Simulation summary

Q: What does r2SCAN+rVV10 give for triclinic ordered K<sub>0.5</sub>Na<sub>0.5</sub>BeF<sub>3</sub> (P1)?
A: The density ρ is 2.32 g/cm3 and the E<sub>coh</sub> is 4.87 eV/atom.

Q: What does r2SCAN give for Pb4MgIn2O8 (P-1)?
A: The ε<sub>∞</sub> is 7.28, the lowest Γ-point optical vibrational wavenumber is 51 cm-1 and the highest Γ-point phonon frequency including LO–TO splitting is 613 cm-1.

Q: What does r2SCAN with the coupling to phonons give for hexagonal Li<sub>2</sub>ZnSi (P6<sub>3</sub>/mmc)?
A: The γ (r2SCAN) is 1.00 mJ/(mol K²).

Task: estimate the PBEsol, from the optical spectrum result for orthorhombic ReCoB (Pnma) (wavelength: 450, thickness: 10).
Answer: plasma frequency of the Drude term 2.83 eV

Q: What does r2SCAN+rVV10 give for Ba2TiSnO6 (Amm2)?
A: The cell volume per atom is 13.5 Å^3/atom.

Task: estimate the linear response in PBEsol result for tetragonal Lu<sub>2</sub>Au<sub>3</sub> (I4/mmm).
Answer: electron-phonon coupling constant λ 0.34

Task: estimate the r2SCAN result for rhombohedral HfTaC<sub>2</sub> (R-3m).
Answer: calculated E<sub>g</sub> 0.00 eV

Q: What does r2SCAN+rVV10 give for orthorhombic Li<sub>3</sub>H<sub>2</sub>F (Immm)?
A: The density ρ is 1.45 g/cm3, the ΔE vs. competing phases is 19 meV atom⁻¹ and the E<sub>coh</sub> is 3.10 eV/atom.

Q: What does r2SCAN give for tetragonal Zr<sub>3</sub>Ru (P4/mmm)?
A: The RMS Fermi velocity v<sub>F</sub>,rms is 4.52 10⁵ m/s.

Q: What does r2SCAN, of the electrons alone, at long wavelengths give for alpha-NaVO3 (C2/c)?
A: The refr. index is 1.779 and the birefringence is 0.211.
Experimentally, NaVO3 (β, metamunirite, Pnma) has a refractive index of 1.78 (at 589 nm, least principal value).

Q: What does the Bethe-Salpeter equation (on r2SCAN's bands, from G0W0's gap) give for tetragonal magnesium metaborate (I-4) (gap: G0W0)?
A: The calculated energy of the lowest optically active exciton (with E<sub>g</sub> from G0W0) is 9.75 eV.

Task: estimate the r2SCAN+rVV10 with independent particles and HSE06's gap, where absorption reaches 1 per μm result for monoclinic gold(III) phosphate (C2/c).
Answer: photon energy at α = 1 × 10⁴ cm⁻¹ 3.79 eV

Q: What does PBE, from the optical spectrum give for cubic YTe<sub>7</sub> (Pm-3m) (wavelength: 532, thickness: 10)?
A: The plasma frequency of the Drude term is 8.45 eV.

Q: What does PBEsol give for cubic MgGaSn (F-43m)?
A: The cell volume per atom is 25.2 Å^3/atom.

Task: estimate the r2SCAN result for Li9Pb7 (P4/mmm).
Answer: cell volume per atom 21.5 Å^3/atom

Task: estimate the r2SCAN+rVV10 result for cubic Ba<sub>4</sub>PtSe<sub>3</sub> (Pm-3m).
Answer: cell volume per atom 35.1 Å^3/atom

Task: estimate the r2SCAN result for tetragonal LaB<sub>2</sub>C<sub>2</sub> (P4/mbm).
Answer: magnetization M 0.00 μB per atom

Task: estimate the r2SCAN+rVV10 result for Na2SrSbH (P42/mmc).
Answer: magnetization M 0.00 μB per atom

Q: What does r2SCAN give for orthorhombic YbPtGe (Pnma)?
A: The density ρ is 12.77 g/cm3, the ΔE vs. competing phases is 6 meV atom⁻¹, the E<sub>coh</sub> is 4.96 eV/atom and the density of states at the Fermi level is 0.96 per eV per atom.

Q: What does r2SCAN+rVV10 give for SbBrF2 (Ama2)?
A: The magnetization M is 0.00 μB per atom.

Q: What does isotropic Eliashberg theory in PBEsol give for cubic LuNb<sub>3</sub>H<sub>8</sub> (Pm-3m)?
A: The isotropic Eliashberg T<sub>c</sub> is 0.5 K.

Task: estimate the optB86b-vdW result for SnICl (Pnma).
Answer: magnetization M 0.00 μB per atom

Q: What does HSE06 give for cubic ordered LaAs<sub>0.25</sub>P<sub>0.75</sub> (Pm-3m)?
A: The calculated E<sub>g</sub> is 0.08 eV.

Task: estimate the r2SCAN result for SrPdIn4 (Cmcm).
Answer: cell volume per atom 24.7 Å^3/atom